First-principles data

Crystal, Space group, Case, Functional, Remark, ΔE_f [eV]
Sc2LaNO2, P-3m1, "neutral N vacancy defect, 24-atom cell, from the pure elements", DFT-LDA, doubtful: it includes the strain energy of another functional's geometry, 4.95
ZnMoN2, P63mc, "neutral Mo vacancy, 32-atom cell, from the pure elements", DFT-LDA, doubtful: it includes the strain energy of another functional's geometry, 7.78
HfV2P, Cmcm, "neutral P vacancy, 24-atom cell, from the pure elements", r2SCAN+SOC, doubtful: it includes the strain energy of another functional's geometry, 5.64
MoTiSi2C4, P3m1, "neutral Si vacancy defect (site 2 of 2), 32-atom cell, from the pure elements", DFT-LDA, doubtful: it includes the strain energy of another functional's geometry, 4.36
PbFeSr2O6, P2_1/c, "neutral Fe on the Pb site, 40-atom cell, from the pure elements", HSE06 hybrid DFT, not the ground state; doubtful: it includes the strain energy of another functional's geometry, -1.57
PbCl2-type calcium fluoride, -, "neutral N at an interstitial site, 48-atom cell, Ca-rich", HSE06 hybrid DFT, -, 6.75
NiPt5Ge3, Cm, "neutral Pt on the Ge site (next to 1 Ni and 8 Pt), 27-atom cell, from the pure elements", HSE06 hybrid DFT, doubtful: it includes the strain energy of another functional's geometry, 2.33
Mo2NbSe6, -, "neutral Se vacancy defect (next to 3 Mo) in a sheet, 27-atom cell, from the pure elements", DFT (PBEsol), -, 2.73
RbO8, P4/mmm, "neutral Rb vacancy defect, 36-atom cell, O-rich", DFT-LDA, doubtful: it includes the strain energy of another functional's geometry, -1.90
Pt4S5Te3, Pm, "neutral Pt vacancy defect (site 1 of 4), 24-atom cell, from the pure elements", r2SCAN meta-GGA, doubtful: it includes the strain energy of another functional's geometry, 2.98
Y8SiAs4S3, R-3m, "neutral As vacancy defect (site 2 of 2), 32-atom cell, from the pure elements", PET-OMAD-S (machine-learned potential), -, 3.79
Cu6Mg6Ca, P6/mmm, "neutral Mg vacancy defect (14-fold site), 39-atom cell, from the pure elements", MACE-MPA-0 (machine-learned potential), -, 0.32